Calculated properties

GGA-PBE gives Pd2Fe2CoPtNi2 [Pmmm, No. 47] ((1,1) superlattice) a mean distance from Co to its 12 nearest neighbours of 2.605 Å.